Simulation summary

[DFT (PBEsol)] Rb4OBr2 (100) surface (I4/mmm), 8.1-Å-thick slab: ionization potential (IP) = 2.3 eV
[r2SCAN+D3(BJ)-ATM] ZrV2Ga4 (I4/mmm): cell volume per atom = 15 Å³/atom
[r2SCAN meta-GGA] Ti5Mo3N4 (Pmm2), W_{Mo} (site 1 of 3), on 1 of 6 sublattice sites: density of states within about 0.4 eV of the Fermi energy = 0.575 states/eV per atom
[rev-vdW-DF2] ZrTeS4 (Pmn21), As_{S} (site 1 of 4), on 1 of 16 sublattice sites: a = 3.728 Å, unit-cell edge length b = 6.600 Å, c-axis lattice parameter = 11.64 Å, average bond length at the dopant site (3 nearest neighbors) = 2.781 Å, volume change per atom = 0.277 %